First-principles data

We ran DFT-PBE on willemite-II silicon nitride (pressurized to 15 GPa) and found that its a-axis length is 6.372 angstrom, its D_calc is 3.601 g/cm^3, its avg. NN distance rNN is 1.726 angstrom, its shortest center-to-vertex distance in the N coordination polyhedron is 1.726 angstrom, its maximum first-shell N–neighbour separation r_max is 1.726 angstrom and its volume change is -5.259 %. Measurements on Si3N4 (P63/m) at ambient pressure find a density of 3.2 g/cm³ (ceramic, hot-pressed, >95% Si3N4).

We ran DFT-PBEsol on Sn4S2TeSe (Pm) (at 3 GPa) and found that its a-axis length is 4.347 angstrom, its b lattice parameter is 4.074 angstrom, its unit-cell edge length c is 11.13 angstrom, its D_calc is 6.283 g/cm^3, its avg. NN distance rNN is 2.670 angstrom and its shortest center-to-vertex distance in the Se coordination polyhedron is 2.756 angstrom.